Calculated properties

compound; functional; remark; result
Zr5Si3 on Si(100), with segregated F; r2SCAN with HSE06 band edges; this method failed its lab check; "n-type SBH 0.30 eV; p-type SBH 0.82 eV"
amorphous SiO2/largely crystalline HfO2 with an oxide layer of 75% La and 25% Dy; r²SCAN; a learned potential made the glass; "shift in threshold voltage -0.620 V; change in thickness on adding the layer 2.848 Å; energy per cation relative to the crystalline oxide -0.433 eV"
PbSe(110) on top of RbErS2(10-14); r2SCAN+rVV10 with HSE06 band edges; 4f levels left out; valence band offset ΔEv (positive if lower in RbErS2) 1.32 eV
Au3Fe/a-HfO2; r²SCAN; a learned potential made the glass; "vacuum work function of the electrode cleaved from the insulator 4.922 eV; unrelaxed Wad 0.723 J/m²"